DFT results

Within HSE06-D3(BJ)//r2SCAN+rVV10, the reaction SiH2Cl2(g) → SiH2Cl* + Cl* (dissociative adsorption; the two halves go to facing atoms of two dimer rows) at whichever two nearby dimer atoms give the lowest path (bare Si and bare Si) on clean Si(001)-2×1 with +3.0% in-plane biaxial strain (lateral cell area of 2.51 nm²) (remark: not checked against measurements; a bare dimer is flat rather than buckled in some state; on this stretched face a flat dimer may be lower) is found to have a best-site reaction energy, separated reactants to product (best of the sites found) of -2.55 eV. The ligand transfer F* + Hacac → acac* + HF, which hands acac to a top Al atom (originally bonded to 3 O and 3 F) on surface-fluorinated α-Al2O3(0001), 15.3 F nm⁻² (A = 1.37 nm² per surface cell) was studied in ωB97M-V//r2SCAN+rVV10 (remark: not checked against measurements; a surface atom is also pulled from its site; the product has a lower form), where its reaction energy at infinite separation of both reactants and products equals 2.36 eV and its E_des(product) equals 0.91 eV. the reaction Ni(EtCp)2* → Ni(cyclo[C(CHCH3)CHCHCHCH])(EtCp)* + H* on Ni-terminated δ-Ni2Si(100) (axes b < a < c) was studied in RPBE//rev-vdW-DF2 (remark: this method puts whole depositions too far uphill), where its reaction energy for separately adsorbed reactants and products equals -1.24 eV. the surface reaction CHNC(a) → CH(a) + CN(a) over Si-terminated IrSi(011) (axes b < a < c) was studied in RPBE//rev-vdW-DF2 (remark: not checked against measurements), where its reaction energy for separately adsorbed reactants and products equals 0.53 eV.